At the r²SCAN level, MoNbSe2Te2 [P3m1] (remark: doubtful: it includes the strain energy of another functional's geometry) shows a formation energy of -0.58 eV per atom.
According to r2SCAN+rVV10, Al2Ga2Ba [C2/m] (remark: doubtful: it includes the strain energy of another functional's geometry) has a formation energy of -0.38 eV per atom.
According to LDA, V6CN2 [P312] has a formation energy of -1.03 eV per atom.
At the PBEsol level, ordered CdSe0.5Te0.5 [Pmc2_1] shows a formation energy of -0.46 eV per atom.
According to r²SCAN, Mg2Cd4S3Se3 [P-3m1] has a formation energy of -0.97 eV per atom.
At the PBEsol level, Pt2Co4RuPd [P2/m] shows a formation energy of 0.08 eV per atom.
According to PBE+D3(BJ), BiSbSTe2 [R3m] has a formation energy of -0.27 eV per atom.
According to PBE, TaTi3O8 [Immm] (remark: doubtful: it includes the strain energy of another functional's geometry) has a formation energy of -2.96 eV per atom.
At the MS2 level, SnGe2Se3 [Immm] (remark: doubtful: it includes the strain energy of another functional's geometry) shows a formation energy of -0.23 eV per atom.
According to r²SCAN, ordered AlP0.4As0.6 [R3m] has a formation energy of -0.67 eV per atom.
At the PBE level, PtMnSe2 [P-3m1] shows a formation energy of -0.19 eV per atom.
At the PBE level, Ti2Pd3 [Cmcm] shows a formation energy of -0.60 eV per atom.
According to LDA, GaZn2Li2Sb [R3m] has a formation energy of -0.23 eV per atom.
According to SevenNet-0 (machine-learned potential), ordered InAs0.5Sb0.5 [P3m1] has a formation energy of -0.16 eV per atom.
According to r²SCAN, Sr2TiPbO6 [Amm2] (remark: doubtful: it includes the strain energy of another functional's geometry) has a formation energy of -2.63 eV per atom.
According to MACE-MPA-0 (machine-learned potential), Cd2Mn2PAs [P4mm] has a formation energy of -0.10 eV per atom.
At the PBEsol level, AlNi3Fe3Sb [Amm2] shows a formation energy of -0.15 eV per atom.
According to MACE-MPA-0 (machine-learned potential), GaAgO2 [P4/mmm] (remark: doubtful: it includes the strain energy of another functional's geometry) has a formation energy of -0.85 eV per atom.
According to r²SCAN, PdO2 [I4_1/amd] (remark: doubtful: it includes the strain energy of another functional's geometry) has a formation energy of -0.27 eV per atom.
At the SevenNet-l3i5 (machine-learned potential) level, ordered Hf0.75Ti0.25S2 [I-42m] shows a formation energy of -1.26 eV per atom.
According to PBEsol, CdPtLa2Ge2 [P-6m2] has a formation energy of -0.84 eV per atom.
At the PBEsol level, Zn3Cd3HgSe7 [R3m] shows a formation energy of -0.52 eV per atom.
According to PBE, Al3ScCd2O8 [R-3m] (remark: doubtful: it includes the strain energy of another functional's geometry) has a formation energy of -2.48 eV per atom.
According to PBEsol, AlScLa2O6 [R-3] has a formation energy of -3.53 eV per atom.